strontium dioxide (SrO2) (Cmcm), La(Sr), 1 in 12 by HISS → calculated maximum bandgap in the neighbourhood of the Fermi energy 4.127 eV, calculated electronic gap between occupied and empty levels 4.127 eV, total spin magnetic moment of the cell 1 Bohr magnetons, largest on-site spin moment 0.508 Bohr magnetons
dimagnesium silicate (Mg2SiO4) (P-3m1), Ni(Mg) (site 2 of 2), 1 in 12 by HSE06 hybrid DFT → calculated maximum bandgap in the neighbourhood of the Fermi energy 5.694 eV, calculated electronic gap between occupied and empty levels 5.694 eV, total spin magnetic moment of the cell 2 Bohr magnetons, largest on-site spin moment 1.730 Bohr magnetons [experimental value: undoped Mg2SiO4 (forsterite, Pnma): band gap = 8.7 eV (300 K, normal-incidence specular reflectance)]
RhTaO4 (P2/c) by r2SCAN meta-GGA → calculated maximum bandgap in the neighbourhood of the Fermi energy 0.984 eV, calculated electronic gap between occupied and empty levels 0.984 eV
zirconium(IV) silicate (ZrSiO4) (I4_1/amd), Bi(Si), 1 in 8 by DD-r2SCANH (remark: doubtful) → calculated maximum bandgap in the neighbourhood of the Fermi energy 2.686 eV [experimental value: undoped ZrSiO4 (body-centred tetragonal, I41/amd): band gap = 6.5 eV (approximate experimental value)]
wolframite-type scandium orthotantalate (P2/c) by r2SCAN+D3(BJ)-ATM → calculated maximum bandgap in the neighbourhood of the Fermi energy 4.687 eV, calculated electronic gap between occupied and empty levels 4.687 eV
LaTlI, sheet by PBEsol+D3 → calculated maximum bandgap in the neighbourhood of the Fermi energy 0.440 eV, calculated electronic gap between occupied and empty levels 0.440 eV
hexagonal yttrium sesquioxide (P-3m1), W(Y), 1 in 18 by GGA-PBEsol → calculated maximum bandgap in the neighbourhood of the Fermi energy 2.354 eV, calculated electronic gap between occupied and empty levels 1.095 eV [experimental value: undoped Y2O3 (Ia-3): band gap = 5.5 eV]
RbTlI2 (R3m), Pb(Tl), 1 in 7 by HSE06 hybrid DFT → calculated maximum bandgap in the neighbourhood of the Fermi energy 2.617 eV, total spin magnetic moment of the cell 1 Bohr magnetons
chalcopyrite copper aluminum selenide by r2SCAN+SOC → calculated maximum bandgap in the neighbourhood of the Fermi energy 1.482 eV, calculated electronic gap between occupied and empty levels 1.482 eV [experimental value: band gap = 2.67 eV (chalcopyrite)]
GeSi11 (C222) by MS1 → calculated maximum bandgap in the neighbourhood of the Fermi energy 1.120 eV, calculated electronic gap between occupied and empty levels 1.120 eV
CsCuS (Cmcm), Cl(S), 1 in 12 by DD-RSH-CAM → calculated maximum bandgap in the neighbourhood of the Fermi energy 1.862 eV, calculated electronic gap between occupied and empty levels 1.862 eV, total spin magnetic moment of the cell 1 Bohr magnetons, largest on-site spin moment 0.101 Bohr magnetons
Ti3Si5C8 (Pm), Al(Si) (site 4 of 5), 1 in 10 by B3LYP → calculated maximum bandgap in the neighbourhood of the Fermi energy 1.304 eV, calculated electronic gap between occupied and empty levels 0.529 eV, total spin magnetic moment of the cell 1 Bohr magnetons, largest on-site spin moment 0.262 Bohr magnetons
davemaoite (monocalcium silicate) (Pm-3m), Fe(Ca), 1 in 8 by r2SCAN meta-GGA (remark: doubtful: the cell's symmetry or starting geometry may have kept it from a lower structure) → calculated maximum bandgap in the neighbourhood of the Fermi energy 1.726 eV, calculated electronic gap between occupied and empty levels 0.000 eV
titanite-type CaGe2O5 (C2/c), Fe(Ge) (6-fold site), 1 in 8 by DFT-LDA (remark: doubtful) → calculated maximum bandgap in the neighbourhood of the Fermi energy 0.860 eV
CrSeBr (P3m1), neutral Cr vacancy, 27-atom cell by optB86b-vdW+U (remark: doubtful: the moment doesn't fit the electron count, so bands are partly filled on this k-mesh) → calculated maximum bandgap in the neighbourhood of the Fermi energy 0.292 eV, calculated electronic gap between occupied and empty levels 0.000 eV
CaV2O5 (Pmmn), In substituting for V, 1 in 8 by HSE03 (remark: not the ground state; doubtful) → calculated maximum bandgap in the neighbourhood of the Fermi energy 1.566 eV
Cd6Se5Te (Pmm2), neutral Te-on-Se antisite (site 2 of 3), 24-atom cell by TM → calculated maximum bandgap in the neighbourhood of the Fermi energy 0.615 eV, calculated electronic gap between occupied and empty levels 0.615 eV
chalcopyrite ZnSnN2 (I-42d), Se substituting for N, 1 in 16 by HSE06 hybrid DFT → calculated maximum bandgap in the neighbourhood of the Fermi energy 0.816 eV, calculated electronic gap between occupied and empty levels 0.000 eV
BaTiP2S8 (P-3), As substituting for P, 1 in 6 by vdW-DF3-opt2 → calculated maximum bandgap in the neighbourhood of the Fermi energy 0.525 eV, calculated electronic gap between occupied and empty levels 0.525 eV
ordered Mg0.125Zn0.875S0.625Se0.375 (Cm), neutral V(Zn) (site 1 of 7), 32-atom cell by r2SCAN+D3(BJ) (remark: doubtful: the moment doesn't fit the electron count, so bands are partly filled on this k-mesh) → calculated maximum bandgap in the neighbourhood of the Fermi energy 2.257 eV, calculated electronic gap between occupied and empty levels 0.000 eV
K2Cd2STe2 (C2/m), neutral V(Te), 28-atom cell by r2SCAN meta-GGA → calculated maximum bandgap in the neighbourhood of the Fermi energy 1.039 eV, calculated electronic gap between occupied and empty levels 1.039 eV
SnP2O6F2 (P-3), Si(P), 1 in 6 by DD-r2SCANH → calculated maximum bandgap in the neighbourhood of the Fermi energy 5.479 eV, calculated electronic gap between occupied and empty levels 3.299 eV, total spin magnetic moment of the cell 1 Bohr magnetons, largest on-site spin moment 0.317 Bohr magnetons
wurtzite-stannite copper zinc tin sulphide, Te(S) (site 1 of 3), 1 in 16 by HSE06 hybrid DFT (remark: doubtful) → calculated maximum bandgap in the neighbourhood of the Fermi energy 1.052 eV
Rb2SnTe5 (Fmmm) by HSE12 → calculated maximum bandgap in the neighbourhood of the Fermi energy 1.402 eV, calculated electronic gap between occupied and empty levels 1.402 eV